DFT results

## am-InGaZnO4, Ga atom (bonded to 4 O; 3.95 Å from the defect) at an O vacancy holding two H (charge 0; as two H on metals; the missing O was bonded to 1 Ga and 2 Zn; nearest metals Zn at 1.5 Å, Zn at 2.7 Å, Zn at 2.8 Å, Zn at 3.5 Å and Ga at 3.5 Å)
HSE06 on r2SCAN geometries results
remark: such values missed their lab check; a learned potential made the glass; the structure isn't a minimum in HSE06; includes a lasting rearrangement of the glass
NQCC C_Q for Ga-71: -15.6 MHz